Simulation summary

Crystal  Space group  System  measured  Theory  Remark  Result
TiHf3C3N  R3m, No. 160  neutral hafnium vacancy (site 1 of 3), 32-atom supercell  -  r2SCAN meta-GGA  -  DOS within ~0.4 eV of EF 0.219 states/eV per atom
ordered Mg0.4Zn0.6O  I-4m2, No. 119  -  -  DFT (PBEsol)  -  ΔHf -1.96 eV/atom
Ti6CN5 (010)  C2/m, No. 12  13.6 Å slab  -  optB88-vdW  doubtful: it includes the strain energy of another functional's geometry  specific surface energy 3.03 J/m2
Cd3SSe2  Cm, No. 8  neutral cadmium vacancy (site 5 of 6), 24-atom supercell  -  DFT (PBEsol)  doubtful: the moment doesn't fit the electron count, so bands are partly filled on this k-mesh  total spin magnetic moment of the cell 0.555 μB; largest atomic spin magnetic moment 0.116 μB
Fe6Co5Ni (010)  Cmmm, No. 65  11.9 Å slab  -  EAM (force field)  -  specific surface energy 1.74 J/m2
ordered In0.25Al0.75N  Pm, No. 6  -  -  rSCAN  -  calculated width of the largest electronic gap close to EF 2.475 eV; calculated HOMO-LUMO energy gap ΔEHL 2.475 eV
Ni4InSb  P-6m2, No. 187  neutral antisite indium on the antimony sublattice, 36-atom supercell  -  r2SCAN meta-GGA  -  DOS within ~0.4 eV of EF 0.628 states/eV per atom
ordered Ga0.5Al0.5P0.5Sb0.5 (11-20)  R3m, No. 160  4.1 Å slab  -  DFT (PBE)  -  ionisation energy 5.34 eV
LuInO3  R-3, No. 148  -  -  DFT (PBEsol)  -  volume per atom 13.2 Å³/atom
germanium (Ge)  -  -  a = 5.658 Å (diamond, table headed low temperature), density 5.323 g/cm³ (cubic, 298 K)  r2SCAN meta-GGA  -  a-axis lattice constant 5.681 Å; mass per unit volume 5.262 g/cm3; average nearest-neighbor distance ⟨dNN⟩ 2.460 Å; Ge–neighbour distance averaged over the 4 closest atoms 2.460 Å
Pd3Zn (0001)  P63/mmc, No. 194  6.8 Å slab  -  PET-MAD-S 1.6 (machine-learned potential)  -  specific surface energy 1.42 J/m2
BaSrCaReS6  I-4, No. 82  -  -  PET-OMat-S (machine-learned potential)  -  ΔHf -1.21 eV/atom
ScAlSe3  P3m1, No. 156  -  -  HSEsol  -  calculated bandgap 2.12 eV
CaLa5  C2/m, No. 12  -  -  DFT (PBEsol)  -  ΔHf 0.03 eV/atom
tantalum carbide (TaC)  -  slab model of the (110) surface, thickness ≈ 8 Å, Zr substituted for the outermost Ta  -  PW91  -  DOS within ~0.2 eV of EF 0.257 states/eV per atom
2H-cadmium iodide  P-3m1, No. 164  two-dimensional structure, 4-layer slab  -  HSE06@PBE  -  ionisation energy 6.81 eV
WVS3Te  Pmn21, No. 31  two-dimensional structure, 2-layer slab  -  optB88-vdW  -  DOS within ~0.2 eV of EF 0.549 states/eV per atom
Ga3As2Sb  Imm2, No. 44  -  -  DFT-LDA  doubtful: it includes the strain energy of another functional's geometry  ΔHf -0.23 eV/atom
BaCa2Sb2  P-3m1  (11-20) surface, 5.1 Å film  -  DFT-LDA  -  average nearest-neighbor distance ⟨dNN⟩ 3.082 Å; vertical distance between the film's topmost and bottommost nuclei 2.488 Å; min. internuclear distance 3.015 Å
HfS3  P21/m  sheet, 1 layer  -  r2SCAN+D3(BJ)  -  conduction band minimum below the vacuum level 4.74 eV
BiSbSe3  R3m, No. 160  two-dimensional structure, 3-layer slab  -  rev-vdW-DF2  doubtful  ionisation energy 5.59 eV
GaAlS3  C2/m  (001) surface, 6.9 Å film  -  DFT (PBE)  -  specific surface energy 0.54 J/m2
TiHf2NbSi4  Pmmm, No. 47  -  -  PET-OMAD-S (machine-learned potential)  -  volume per atom 16.0 Å³/atom
CdMg2Zn2O5  Cm  -  -  SevenNet-0 (machine-learned potential)  -  modulus of rigidity (Hill average) 36.81 GPa; E_VRH 99.69 GPa; ω_max(Γ) of the simulation cell 538.8 1/cm; energy relative to the composition-weighted average of CdZn4O5 and CdMg4O5 in their Cm forms -4.469 meV per atom